We ran harmonic transition-state theory on optB88-vdW//rev-vdW-DF2 on the reaction H2* → 2 H* on Al-terminated θ-CuAl2(001) precovered with 21.9 H per nm² (1.46 nm² cell) (remark: the same calculation in rev-vdW-DF2 missed its lab check on clean surfaces' barriers; the surface itself rearranges; the layer rearranges into a higher form than its reference, and a lower one may exist) and found that its log10 of the backward rate constant in site⁻¹ s⁻¹ at 300 °C and unit coverages is 5.7 and its decadic logarithm of the reactive sticking coefficient at 300 °C in the absence of blocking by the layer is -14.7.